DFT results

| formula | space group | case | experiment | theory | remark | result |
|---|---|---|---|---|---|---|
| MnPdCoPt5 | Pmm2 | at the lattice parameters of MnPdCoNi5 | - | PW91 | - | DOS near EF (about ±0.2 eV) 1.050 states/eV per atom; degree of spin polarisation around EF 23.53 %; maximum local spin moment 2.795 μ_B |
| LaFe2Si2 | I4/mmm | - | - | DFT (PBE) | - | c-axis resistivity–mean free path product 9.046 10⁻¹⁶ Ω m² |
| Ge3Si3N8 | Pm | +3% uniaxial strain along [100] | - | GLLB-SC | doubtful | direction-averaged hole mass mh (harmonic mean) 1.913 m0 |
| BNbC2 | R3m | at the lattice parameters of BVC2 | - | revPBE | - | DOS near EF (about ±0.2 eV) 0.100 states/eV per atom |
| Al3As2Sb | P3m1 | +1% biaxial strain in the (0001) plane, other dimensions held | - | r2SCAN+D3(BJ) | - | electron effective mass 0.21 m0 |
| wurtzite GaP | P6_3mc | (10-10) in-plane biaxial strain of +0.8% | unstrained GaP (F-43m): hole mass 0.6 m_e (weighted average) | DFT (PBE) | - | direction-averaged hole mass mh (harmonic mean) 0.235 m0; energy relative to the unstrained structure 1.248 meV/atom; mean biaxial stress (tension positive) 1.349 GPa |
| Fe3PtNi4 | R-3m | ε_biax = +2.25% in the (0001) plane, all other strains zero | - | MACE-MPA-0 (machine-learned potential) | - | energy relative to the unstrained structure 15.27 meV/atom; mean biaxial stress (tension positive) 8.481 GPa |
| ordered Mo0.75W0.25Se2 | Imm2 | - | - | LAK | - | calculated band-gap energy 1.09 eV |